DFT results

Ga4P3As [Pm], Al substituting for Ga (site 1 of 4), 1 in 16 / DFT-r2SCAN / substitution energy -0.15 eV
2H-NbSe₂, W dopant on a Nb site (W_{Nb}), substituted fraction x = 1/8 / DFT-PBEsol (remark: doubtful: it includes the strain energy of another functional's geometry) / substitution energy 1.03 eV